First-principles data

Crystal	Symmetry	Theory	G [GPa]	Elastic modulus (E) [GPa]
SrBi2O6	P-31m, no. 162	DFT-r2SCAN	38	98
Hg2InBi5	Cm	r2SCAN+rVV10	8	21
Al2CS	P-3m1, no. 164	r2SCAN+rVV10	37	91
ordered SiTe0.875S0.125	R3m, no. 160	r2SCAN+rVV10	34	80
ZrNbBe2	Amm2	DFT-r2SCAN	57	148
Hf3Sn	I4/mmm, no. 139	DFT-r2SCAN	68	171
LaSb3O9	Cmcm, no. 63	DFT-r2SCAN	62	163
magnesium bromide (MgBr2)	P-3m1, no. 164	r2SCAN+U	9	22
CaCe2ThN4	I4/mmm, no. 139	DFT-r2SCAN	75	187
RaMg2(AsO4)2	R-3, no. 148	DFT-r2SCAN	47	114
Cu2In2SiS6	C2, no. 5	DFT-r2SCAN	26	68
MgSiAsP	Cc	DFT-r2SCAN	35	90
GdIr	Cmcm, no. 63	DFT-r2SCAN	35	95
Ac5GaTe4	I4/m, no. 87	r2SCAN+rVV10	27	68
Ni4Ga3Ge	R3, no. 146	DFT-r2SCAN	75	194
ordered Hg0.5Cd0.5O	C2/m, no. 12	DFT-r2SCAN	14	39
SrAlGeF	P3m1, no. 156	DFT-r2SCAN	39	96
Zr2Be2Tl	Cmmm	DFT-r2SCAN	69	169
Os2Be2Al	P4/mbm	DFT-r2SCAN	164	403
Mo2GaC MAX phase	-	DFT-r2SCAN	103	263
FePd8	I4/mmm	DFT-r2SCAN	65	175
La3SbSe2	Immm, no. 71	DFT-PBEsol	35	90
CeTh3O8	R-3m, no. 166	r2SCAN+rVV10	91	238
La2Te	I4/mmm, no. 139	DFT-PBEsol	26	69